{"formula": "Ta2MnVPt4", "sg": "Cmmm", "xc": "r²SCAN", "electronic density of states near the Fermi level (within about 0.2 eV) [states/eV per atom]": 0.667, "spin polarisation of the electronic states near the Fermi level [%]": -14.47, "maximum atom-resolved spin moment [μ_B]": 3.508}
{"formula": "LaLiZn2Al", "sg": "Imm2", "xc": "OFR2", "electronic density of states near the Fermi level (within about 0.2 eV) [states/eV per atom]": 0.762}
{"formula": "ReNiB2", "sg": "Amm2", "xc": "r²SCAN", "electronic density of states near the Fermi level (within about 0.2 eV) [states/eV per atom]": 0.289, "mean Fermi speed [10⁵ m/s]": 4.082}
{"formula": "CaCo2SiPb", "sg": "I4mm", "xc": "DFT-LDA", "electronic density of states near the Fermi level (within about 0.2 eV) [states/eV per atom]": 0.443}